Computed values

wurtzite gallium nitride, Mn<sub>Ga</sub>–P<sub>N</sub> center, charge 0, spin 2, about C3v symmetry, nucleus: Ga with 4 N at 1.94 to 2.01 Å, 4.65 Å from the atom with the most spin by DD-PBE0 on HSE06 geometries (remark: the isotropic part lacks core polarization) → ⁶⁹Ga isotropic hyperfine coupling 3.90 MHz, ⁶⁹Ga anisotropic hyperfine parameter b (A∥ = a + 2b) 0.28 MHz